Q: What does LAK with a full core hole on r²SCAN geometries give for an O atom (neighbours In at 2.19 Å (which has 6 O), In at 2.20 Å (6 O), In at 2.24 Å (6 O), In at 2.36 Å (6 O), In at 2.46 Å (6 O)) in amorphous In-Ga-Zn oxide (In:Ga:Zn = 4:1:1) (defect-free, quenched sample 6, 1 eV broadening, energy scale calibrated to ZnO's measured peak) (remark: such values missed their lab check; a learned potential made the glass)?
A: The onset of the O K-edge absorption (where the cross-section reaches 0.25 Mb) is 532.02 eV, the centroid of the O K-edge absorption (over 528 to 548 eV) is 537.89 eV, the peak energy of the O K-edge absorption (1st of 2 peaks) is 534.2 eV and the peak energy of the O K-edge absorption (2nd of 2 peaks) is 538.0 eV.